Calculated properties

Q: What does LDA give for Co2Sb3(10-11) surface (space group R-3c, rhombohedral) (thickness t = 10.5 Å)?
A: The mean density of states in a window of roughly ±0.2 eV centred on E_F is 0.903 states/eV per atom.

Q: What does MS1 give for AlInS2Se (space group Cmc21, orthorhombic) (remark: doubtful: it includes the strain energy of another functional's geometry)?
A: The formation energy per atom is -0.83 eV/atom.

Task: estimate the r²SCAN result for PdCo (space group P-3m1, trigonal).
Answer: mean density of states in a window of roughly ±0.2 eV centred on E_F 0.919 states/eV per atom, degree of spin polarisation around E_F -60.53 % and largest local magnetic moment (spin contribution) 2.089 μB
Experimentally, PdCo (phase not stated) has an ordered moment of 1.97 μB (for Co, neutron diffraction).

Task: estimate the HSE06 result for Pd6Y2B(0001) surface (space group R-3m, rhombohedral) (thickness t = 18.5 Å).
Answer: mean density of states in a window of roughly ±0.2 eV centred on E_F 0.368 states/eV per atom

Q: What does SOGGA give for Ca2Mg3Au2Ga (space group Cm)?
A: The mean density of states in a window of roughly ±0.2 eV centred on E_F is 0.490 states/eV per atom.

Task: estimate the PBEsol result for BiInNi3 (space group P-6m2, hexagonal).
Answer: formation energy per atom 0.04 eV/atom

Task: estimate the r2SCAN+rVV10 result for a vanadium-for-hafnium substitution in AlFe4Hf (space group F-43m, cubic) (substituted fraction x = 1/4) (remark: doubtful).
Answer: mean density of states in a window of roughly ±0.4 eV centred on E_F 0.629 states/eV per atom, degree of spin polarisation around E_F -9.13 %, total spin moment per cell 29.07 μB and largest local magnetic moment (spin contribution) 2.312 μB

Q: What does PBEsol give for Bi substituting for Te (site 1 of 2) in Ag2In2SeTe3 (space group C2) (1 in 12) (remark: doubtful: the moment doesn't fit the electron count, so bands are partly filled on this k-mesh)?
A: The total spin moment per cell is 0.894 μB and the largest local magnetic moment (spin contribution) is 0.203 μB.

Q: What does SevenNet-0 (machine-learned potential) give for the (11-20) surface of PtPd3 (space group P-6m2) (8.2 Å film)?
A: The surface energy is 1.48 J/m².

Task: estimate the HSE06 result for a bismuth-for-lead substitution in TiPbLa2O6 (space group R3, rhombohedral) (substituted fraction x = 1/4).
Answer: energy of substitution 1.06 eV

Task: estimate the HSE12s result for a thin (110)-oriented layer of BiTaTi2 (thickness ~12 Å, Sb replacing the outermost Bi atoms).
Answer: work function 4.27 eV

Task: estimate the MACE-MPA-0 (machine-learned potential) result for SnAg5 (space group Cmmm, orthorhombic).
Answer: bulk modulus 69 GPa

Task: estimate the mBEEF result for an atomically thin sheet of AlCdCl4 (space group P-1, triclinic) (N = 2 layers).
Answer: E_vac − E_VBM 6.90 eV

Task: estimate the HSE12s result for B2 RuV(110) surface (thickness t = 6.3 Å).
Answer: mean density of states in a window of roughly ±0.2 eV centred on E_F 0.561 states/eV per atom

Task: estimate the PBEsol result for CsZnAs (space group C2/m).
Answer: Debye temperature (elastic) 157.3 K

Task: estimate the HSE06 result for a neutral vacancy on the palladium sublattice (site 2 of 5) in Pd14MnW (space group P4/mmm, tetragonal) (simulation box of 32 atoms).
Answer: mean density of states in a window of roughly ±0.4 eV centred on E_F 0.636 states/eV per atom, degree of spin polarisation around E_F -25.28 %, total spin moment per cell 10.4 μB and largest local magnetic moment (spin contribution) 4.448 μB

Q: What does PET-OMat-S (machine-learned potential) give for GaNi2V (space group I4/mmm, tetragonal) (remark: doubtful: it relaxed to a cell whose proportions differ from the given one's by over 8%)?
A: The formation energy per atom is -0.28 eV/atom.

Q: What does HSE06 give for SrNi2Sb2 (space group P4/nmm) (remark: doubtful: it includes the strain energy of another functional's geometry)?
A: The formation energy per atom is -0.60 eV/atom.

Q: What does PBEsol give for ScCa2O3(001) surface (space group Immm, orthorhombic) (thickness t = 9.9 Å)?
A: The surface energy is 0.90 J/m².

Q: What does HSE06 give for Zr6SiSb2(10-10) surface (space group P-62m, hexagonal) (thickness t = 6.5 Å)?
A: The mean density of states in a window of roughly ±0.2 eV centred on E_F is 0.616 states/eV per atom.

Task: estimate the TASK result for ordered Al0.5In0.5GaO3 (space group P31, trigonal).
Answer: calculated band gap 4.24 eV

Task: estimate the r²SCAN result for a gold-for-platinum substitution in MgAgAs-type PtLuSb (substituted fraction x = 1/8).
Answer: calculated E_LUMO − E_HOMO 0.000 eV

Task: estimate the r²SCAN result for the (11-20) surface of YScPd4Sn2 (space group R-3m) (4.6 Å film).
Answer: average nearest-neighbor distance 2.692 Å, film thickness (nucleus to nucleus) 2.651 Å and separation of the closest pair of atoms 2.586 Å

Q: What does r²SCAN give for titanium monosilicide (space group Cmmm, orthorhombic)?
A: The mean density of states in a window of roughly ±0.2 eV centred on E_F is 0.512 states/eV per atom and the ⟨v_F⟩ is 4.608 10⁵ m/s.

Q: What does r²SCAN give for the (001) surface of NbCo (space group Pnma) (10.0 Å film)?
A: The work function is 4.04 eV.

Task: estimate the MACE-MPA-0 (machine-learned potential) result for Zn3AlMn4 (space group I4/mmm, tetragonal).
Answer: formation energy per atom -0.06 eV/atom

Task: estimate the r²SCAN result for Al3GaN3As (space group Pm, monoclinic).
Answer: mean density of states in a window of roughly ±0.4 eV centred on E_F 0.045 states/eV per atom

Q: What does HISS give for AuCo8(001) surface (space group I4/mmm, tetragonal) (thickness t = 7.1 Å) (remark: doubtful: it includes the strain energy of another functional's geometry)?
A: The surface energy is 1.18 J/m².

Q: What does LAK give for an iodine-for-sulfur substitution (next to 2 Hg, 1 Mg and 1 Zn) in ordered Mg0.4Hg0.4Zn0.2S (space group Cm, monoclinic) (substituted fraction x = 1/15) (remark: doubtful: it includes the strain energy of another functional's geometry)?
A: The energy of substitution is 1.40 eV.

Task: estimate the r2SCAN+rVV10 result for an atomically thin sheet of MnAs2F12 (space group P-1, triclinic) (1L nanosheet).
Answer: cleavage energy E_cl 0.24 J/m²

Task: estimate the HSE12s result for Ga5YLa4(101) surface (space group P4/mmm, tetragonal) (thickness t = 7.2 Å).
Answer: mean density of states in a window of roughly ±0.2 eV centred on E_F 0.631 states/eV per atom

Q: What does r²SCAN give for GaRuHf(10-10) surface (space group P-62m, hexagonal) (thickness t = 18.2 Å)?
A: The mean density of states in a window of roughly ±0.2 eV centred on E_F is 0.457 states/eV per atom.